DFT-PBE gives Se_i⁰ in Cd3SSeTe (P3m1) (24-atom supercell, elemental reference states) (remark: doubtful: it includes the strain energy of another functional's geometry) a defect formation enthalpy ΔHf of 1.78 eV. DFT-PBE gives BaAgCuO2 (C2/c) a unit cell dimension a of 8.356 Å, a lattice constant b of 8.341 Å, a volumetric mass density of 6.254 g/cm^3, a mean nearest-neighbour distance of 2.041 Å, a conventional unit cell angle β of 127.1 degrees and an average bond length from Ag to its 2 closest atoms of 2.111 Å. DFT-PBE gives Br_Se in Cu3SbSe4 (I-42m) (1 of 16 replaced) a unit cell dimension a of 5.727 Å, a unit-cell parameter c of 11.51 Å, a mean dopant–neighbour distance over the 4 closest atoms of 2.716 Å and a change in average atomic volume of 0.797 %. PBE+D2 predicts that O_N (site 1 of 2) in γ-Nb4N3 (dopant: O, 16.7%) has a D(E) averaged from about 0.4 eV below to about 0.4 eV above EF of 0.373 states/eV per atom.